Calculated properties

Crystal & Space group & Method & Result \\
\hline
monoclinic K2AcPuS4 & P2/m & r²SCAN+rVV10 & volume 28.8 Å³ per atom \\
monoclinic Co2P2O7 & P2_1/c & r²SCAN+U shifted to the HSE06 gap & onset of direct absorption at 1 per μm 4.97 eV; calculated onset above band gap 0.07 eV; onset of direct absorption at 10 per μm 6.10 eV; direct absorption at 589 nm 0.00 per μm; efficiency of an ideal solar cell 0.5 μm thick by direct absorption 0.0 % \\